First-principles data

Q: What does PBEsol give for Cs<sub>2</sub>LiInCl<sub>6</sub> in R-3m?
A: The reciprocal of the direction-averaged inverse hole effective mass is 1.560 m_e.

Task: estimate the SevenNet-0 (machine-learned potential) result for Mg<sub>2</sub>SnSiAs<sub>4</sub> in I-4.
Answer: formation energy per atom -0.32 eV/atom

Task: estimate the MACE-MPA-0 (machine-learned potential) result for NiBi<sub>2</sub>SnO<sub>6</sub> in R3.
Answer: volume per atom 13.5 Å³/atom

Task: estimate the PBE result for W<sub>2</sub>MoO<sub>9</sub> in Cmmm (+0.8% biaxial strain in the (100) plane).
Answer: lattice constant a 7.442 angstrom, length of lattice vector b 12.99 angstrom, unit cell dimension c 3.860 angstrom, calculated density 5.406 g/cc, mean nearest-neighbour distance 1.921 angstrom and d<sub>min</sub>(W–first shell) 1.917 angstrom

Q: What does r2SCAN give for TaPbSe<sub>2</sub> in P-6m2?
A: The N(E) within ~0.2 eV of E<sub>F</sub> is 0.416 states/eV per atom and the average v<sub>F</sub> is 5.310 10⁵ m/s.

Task: estimate the PBEsol result for ordered MnS<sub>0.5</sub>Se<sub>0.5</sub> in R-3m (+4.5% biaxial strain in the (0001) plane).
Answer: out-of-plane strain normal to (0001) -4.097 %

Q: What does r2SCAN give for WGe2 in I4/mmm (+1.5% uniaxial strain along [001])?
A: The computed E<sub>gap</sub> is 0.00 eV.

Q: What does PBE give for Ta<sub>2</sub>V<sub>3</sub>CN<sub>4</sub> in I4/mmm (remark: doubtful: it includes the strain energy of another functional's geometry)?
A: The formation energy per atom is -0.83 eV/atom.